Computed values

* splitting of surface-bound BO into adsorbed boron and oxygen atoms on Si-terminated NiSi<sub>2</sub>(111): rev-vdW-DF2 B-O separation at the saddle point for the dissociating bond 3.59 Å, imaginary frequency of the transition state (magnitude, rigid slab) 85 1/cm, q<sub>ads</sub>(TS), net Bader charge -2.39 e, zero-point energy correction to the forward activation energy -0.03 eV
* the reaction BH2OC(CH3)(CHC(CH3)(O))* → acac* + BH2* on Ni(111), acac: acetylacetonate: rev-vdW-DF2 B-O separation at the saddle point for the dissociating bond 2.15 Å, imaginary frequency of the transition state (magnitude, rigid slab) 276 1/cm, q<sub>ads</sub>(TS), net Bader charge -0.89 e, zero-point energy correction to the forward activation energy -0.05 eV
* on Ru(10-11), the step BH<sub>2</sub>OC(CH<sub>3</sub>)(CHC(CH<sub>3</sub>)(O))(a) → acac(a) + BH<sub>2</sub>(a), acac: acetylacetonate: rev-vdW-DF2 B-O separation at the saddle point for the dissociating bond 2.18 Å, imaginary frequency of the transition state (magnitude, rigid slab) 241 1/cm, q<sub>ads</sub>(TS), net Bader charge -1.10 e, zero-point energy correction to the forward activation energy -0.04 eV